Computed values

We ran RPBE on Ag at the Σ27 (115)[1-10] symmetric tilt grain boundary in fcc Cu (one solute atom per 1.00 nm²) (remark: the same calculation in r2SCAN missed its lab check) and found that its energy change on moving the solute from a substitutional site in bulk Cu to the most stable segregation site is -0.41 eV.